compound  symmetry  case  functional  remark  result
Y,Sc-codoped polar orthorhombic (Pca2_1) ZrO2 with Y on 3.12% and Sc on 3.12% of the cation sites and compensating vacancies on 1.56% of the O sites  -  stress-free, one quasi-random Zr30YScO63 cell, single domain, axis 1 the long one and 3 along the polarization as counted from fluorite  HSE06  not checked against measurements  e33 -1.19 C/m²; e31 -1.67 C/m²; e32 -1.56 C/m²; e15 -0.26 C/m²; e24 0.64 C/m²
gadolinium-doped tetragonal Hf0.5Zr0.5O2 (space group P42/nmc) with Gd on 6.25% of its cation sites and compensating vacancies on 1.56% of its O sites  -  clamped to the polar phase's (001) plane at +3% biaxial strain, in its own lowest orientation, one quasi-random Hf15Zr15Gd2O63 cell  r2SCAN+rVV10  not checked against measurements; the tetragonal cell is distorted, and is tetragonal only on average  min(apc, bpc, cpc) 5.026 Å; length of the middle pseudocubic axis 5.210 Å; long-axis lattice parameter of the pseudocubic cell 5.427 Å
the (1 1 -2 11)[1-100] symmetric tilt grain boundary in hcp Ru  -  -  r2SCAN + Landauer transport  this method missed its lab check; may not be converged  specific resistance 0.698 fΩ m²; R̄ 54.7 %; G/A (Landauer) 0.7839 ×10¹⁵ S/m²
gas-phase dissociative electron attachment e⁻ + SiMe3(NEt2) → SiMe2(NEt2)⁻ + CH3  -  -  B2GP-PLYP-D3(BJ)//ωB97X-D3(BJ)  not checked against measurements  0 K thermochemical limit for the reaction 2.99 eV
EtOH adsorbed on amorphous SiO2 with 2.1 OSiMe3 and 2.1 OH per nm²  -  coverage 0.69 per nm², intact  r2SCAN+rVV10  distant slab atoms move, so it may depend on the cell's size; one small patch, and a learned potential made the glass; the surface is metastable, as it has a lower form  min. d(H···O), H-bond with surface O-H as the donor 1.63 Å; largest-magnitude change in O-H bond length on adsorption (signed) 0.013 Å; largest-magnitude change in C-O bond length on adsorption (signed) 0.010 Å
Pt2Al3  P-3m1  randomly placed Pt atoms on Al sites, 6.0 per 100 lattice sites, or 10% of the Al sites  LDA on PBEsol geometries  -  electronic density of states at the Fermi energy, N(EF) 0.29 states/(eV atom)
the aqueous oxidation of the Ge-H bond of GeH(GeH3)2-H (a cluster model of germanium) by H2O2 with HCl  -  3 further explicit waters, etchant at 1 mol/L, its parts already together, one-step oxidation  r2SCAN-D4/SMD//B3LYP-D4  this method missed its lab check; B3LYP-D4 and ωB97M-V disagree, so the saddle may be misplaced; ωB97M-V's barriers for Ge and SiGe are far above those from measured etch rates  activation free energy at 25 °C (largest rise from the reactants or any earlier minimum) 74.1 kJ/mol; base-10 logarithm of the per-bond Eyring rate in s⁻¹ at 25 °C and a pre-associated etchant concentration of 1 mol L⁻¹ -0.2
Cu adsorbed on free-standing monolayer 1T-HfS2  -  -  HSE06  depends on the cell's size; not checked against measurements  neutral defect formation energy referenced to fcc Cu 1.08 eV
hydrogenated silicon-rich silicon nitride (SRN, a-SiN:H, H atomic fraction 13%) represented by Si52N56H16  -  reaction Si-Si + HF → Si-F + H-Si of one molecule with one Si-Si bond, at one 2.44 Å bond picked for a low product, with the attacked Si bonded to 3 N and 1 Si, and the leaving Si to 3 N and 1 Si at angles of 90°, 114° and 119° to the bond  rev-vdW-DF2 on r2SCAN+rVV10 geometries  barely checked against measurements; the glass is a bond-switching model; probably about 0.2 eV too low, to judge by coupled cluster on molecules; the highest of 2 saddles; a higher saddle may lie on the way  ΔE‡ (relative to the separated gas molecule and glass) 1.37 eV; ΔE‡ relative to the molecule's lowest minimum beside the bond 0.54 eV
gaseous TiF(NH3)  -  name: amminefluorotitanium  ωB97M-V//ωB97X-D3(BJ)  a ground state's spin is unsure  electronic energy of the doublet relative to the quartet -0.09 eV
•Si≡N3 defect near the interface of Si3N4 on polar-face GaN  -  5.1 Å into the amorphous Si3N4 from interface 2, the N face, (000-1), of GaN against Si3N4, total charge +1, reaction: Si-H + H on an anion → bare Si + H2  r2SCAN + transition-state theory with a kT/h prefactor  one path at one site in one model; the H2 is bound to the site; not checked against measurements  log10(k_forward [s⁻¹]), ZPE included, at 125 °C -9.7; log10(k_forward [s⁻¹]), ZPE included, at 400 °C -0.2
amorphous Al2O3  -  one Kr atom  r2SCAN on r2SCAN+rVV10 geometries  not checked against measurements; a learned potential made the glass; in some cells the gas only turns or shifts at the saddle, or one of the path's saddles is unconfirmed, so the barrier may be too low, or a lower path may be missing, or the top is approximate, as no saddle converged  5-cell median of the bottleneck energy on the easiest permeation path through the glass, relative to the permeant in vacuum 6.81 eV; 5-cell median of the bottleneck energy on the easiest diffusion path through the glass, relative to the most stable site 4.68 eV
coincidence interface of Cu(111) with N-terminated wurtzite AlN(000-1)  -  matched at 13:9 surface cells, rotated by 13.9°, AlN strained by -2.2% and -2.2%  PBEsol  the same calculation in r2SCAN missed its lab check; an idealized interface; the clean interface may be only metastable  work of adhesion, Wad 3.56 J m⁻²; W_sep (each side retains its interfacial atoms) 4.32 J m⁻²
Mg/Hf co-substituted wurtzite Al0.67Sc0.33N with cation-site fractions of 8.33% Mg and 8.33% Hf  -  stress-free, one quasi-random Al24Sc16Hf4Mg4N48 cell  r2SCAN+rVV10  -  cell volume normalised by the number of cation sites 23.96 Å3; c-to-a ratio 1.466; average internal parameter u 0.4092
zinc-blende Si0.5Ge0.5  -  H in an interstitial position adjacent to H in an interstitial position (H_i–H_i), an ordered alloy, charge 0, C2v symmetry  PBEsol at r2SCAN's lattice  -  d(H–H) at the defect (64-site cell, 1 k-point) 0.798 Å
clean (110) facet of W  -  reaction [C5H7O2]* + MoF6 → F* + [C5H7O2]MoF5* at a full inhibitor layer of acetylacetone (enol) (bound by Hacac → C5H7O2* + ½ H2; 2.7 per nm²), 1.48 nm² cell, gas at 10 Pa  transition-state theory on rev-vdW-DF2//r2SCAN+rVV10  not checked against measurements; each molecule is taken to wait as the bound ion; from a constrained structure, not a true saddle; its electronic state is in doubt; the adsorbed precursor is ionized, so this holds only at about one per cell; with estimated vibrations  log10 of the rate constant from the adsorbed state in s⁻¹ at 400 °C 2.5
[Ba(C2O4)(H2O)8](aq)  -  tricapped trigonal prismatic, singlet, ligand bound by 1 carboxyl O; ligand, in any protonation state: oxalate  ωB97M-V/SMD//B3LYP-D4 with no outer waters  -  WBI(Ba–O_carboxyl) 0.05; largest Ba–O(water) Wiberg bond index 0.04
amorphous In-Ga-Zn oxide (In:Ga:Zn = 1:3:2)  -  O atom (neighbours Ga at 1.84 Å (which has 4 O), In at 2.10 Å (5 O), Zn at 2.13 Å (4 O); 2.56 Å from the defect) at interstitial H (charge 0; as H on metal; nearest metals Zn at 1.9 Å, Zn at 2.5 Å, Ga at 2.5 Å, Zn at 2.7 Å and Ga at 3.0 Å)  HSE06 on r2SCAN geometries  a learned potential made the glass; the structure isn't a minimum in HSE06; this form is never the stable one in HSE06  A_iso(¹⁷O) -27.5 MHz; smallest-magnitude ¹⁷O A-tensor principal component -16.1 MHz; principal ¹⁷O hyperfine coupling constant of intermediate magnitude -16.2 MHz; oxygen-17 principal hyperfine parameter A of largest magnitude -50.4 MHz
β-Si3N4(10-10) functionalized with NH2 at 4.5/nm² and NH at 4.5/nm²  -  band of the N-H stretch of NH bonded to two Si (6 modes per cell), 1.3 nm² cell  r2SCAN+rVV10  -  ⟨d⟩ of the stretching bonds 1.013 Å; interatomic force constant along the bond axis, from the Cartesian Hessian 41.0 eV/Å²
reaction of adsorbed Mo(NH2)F3 with adsorbed H to produce adsorbed Mo(NH2)F2 and HF on the Mo/N-terminated (001) surface of β-Mo2N  -  -  r2SCAN+rVV10//rev-vdW-DF2  this method puts whole depositions too far uphill; may include the slab's own magnetism  reaction energy relative to isolated adsorbed species, without coadsorbate interactions 2.17 eV
the first transition state in the aqueous cleavage of the Si-H bond of SiH(SiH3)2-H (a cluster model of silicon) by F⁻  -  2 further explicit waters, etchant at 1 mol/L, associative path; at this point: Si-F forms  ωB97M-V/SMD//B3LYP-D4  -  Si-H WBO (bond to leaving group) 0.93; intrinsic atomic orbital partial charge on the central silicon atom 0.39 e; intrinsic atomic orbital (IAO) charge of the departing hydrogen -0.15 e; Wiberg bond order of the Si–F bond being formed 0.17
amorphous In-Ga-Zn-O (In:Ga:Zn = 4:1:1)  -  O atom (bonded to 3 In at 2.00 to 2.11 Å), defect-free, quenched sample 2  r2SCAN  such values missed their lab check; a learned potential made the glass  ¹⁷O QCC (C_Q) 5.19 MHz; asymmetry parameter of the nuclear quadrupole interaction 0.30
reactant complex of the gas-phase ligand exchange Cu(acac)2 + SiH3N(CH3)2 → Cu(N(CH3)2)(acac) + SiH3OC(CH3)(CHC(CH3)(O))  -  doublet; acac: acetylacetonate  ωB97X-D3(BJ)  -  r_Si–O (bond formed during the reaction) 3.12 Å; MBO(Si–O) for the bond formed during the reaction 0.02
InGaZnO4 (amorphous, quench rate = 3 K/ps)  -  O atom (bonded to 2 In, 1 Ga and 1 Zn; 3.96 Å from the defect) at an O vacancy holding one H (charge +1; as H on metal; the missing O was bonded to 3 In and 1 Zn; nearest metals Zn at 2.0 Å, In at 2.0 Å, In at 2.7 Å, In at 3.1 Å and Ga at 3.3 Å)  HSE06 on r2SCAN geometries  such values missed their lab check; a learned potential made the glass  ¹⁷O QCC (C_Q) 4.79 MHz
bixbyite indium oxide  -  Al-on-In substitution adjacent to a C-on-O substitution (Al_In–C_O), charge +2, C1 symmetry  RPBE at r2SCAN's lattice  the structure may be metastable in r2SCAN  mean C–O distance (defect C to 2 O neighbours) 1.291 Å; mean Al–O distance (defect Al to 3 O neighbours) 1.789 Å
gas-phase reaction SiH2I2 + HCOOH → SiHI2OCHO + H2  -  -  ωB97M-V//ωB97X-D3(BJ)  -  298 K reaction enthalpy -71.1 kJ/mol; reaction free energy ΔG at 100 °C and 1 bar -52.9 kJ/mol; reaction free energy ΔG at 200 °C and 1 bar -48.0 kJ/mol; reaction free energy ΔG at 300 °C and 1 bar -43.4 kJ/mol; reaction free energy ΔG at 400 °C and 1 bar -39.0 kJ/mol
isolated system of one neutral chlorine atom and one neutral potassium atom  -  lowest electronic state found, positive if the K end is positive  scalar-relativistic r2SCAN  -  dipole moment at a separation of 1.6 Å 3.00 D; dipole moment at a separation of 1.8 Å 5.00 D; dipole moment at a separation of 2 Å 6.41 D; dipole moment at a separation of 2.2 Å 7.59 D
gaseous Bi(NH2)  -  name: amidobismuth  ωB97X-D3(BJ)  -  Bi–N interatomic distance 2.126 Å
SiGe (F-43m) with 6.25% of the Si atoms replaced by P (1.5×10²¹ cm⁻³)  -  ordered alloy, periodic array of neutral dopants, at the undoped r2SCAN lattice, no spin-orbit coupling  HSE06 on r2SCAN geometries  not checked against measurements  doping-induced valence band edge shift (aligned at the host cores) -0.104 eV; unfolded weight at the valence band edge Ev 97 %; proportion of the VBM wavefunction residing on P 2.7 %; energy shift of the bottom of the conduction band on doping, with the cores of the host atoms lined up -0.130 eV; spectral weight retained by the conduction band edge 96 %; P share of the CB edge 6.9 %
TiSi2  Fddd  (113) surface, outer planes as cut: Si/Ti/Ti/Si at depths of 0.0/0.2/0.8/1.0 Å, axes: 4.8 × 8.3 × 8.5 Å  optB88-vdW//rev-vdW-DF2  not checked against measurements; in this method the crystal is unstable against its neighbouring phases; the surface reconstructs far from this termination  surface energy γ (at mid-range chemical potentials) 2.27 J m⁻²
wurtzite AlN with Sc on 20.8% of the cation sites  -  stress-free, one quasi-random Al38Sc10N48 cell, lowest unconstrained path found for polarization reversal in 48 formula units  PBEsol  not checked against measurements  polarization switching barrier 76.1 meV per formula unit
amorphous HfO2 (6.7 F nm⁻²)  -  reaction Hf* + 4 F* + PMe3(g) → Hf vacancy + HfF4(PMe3)(g) at a top Hf atom (originally bonded to 5 F and 1 O), 1.19 nm² cell  HSE06-D3(BJ)//r2SCAN+rVV10  not checked against measurements; one patch of a glass that a learned potential made; the surface is metastable, as it has a lower form  overall energy of reaction per atom etched 3.01 eV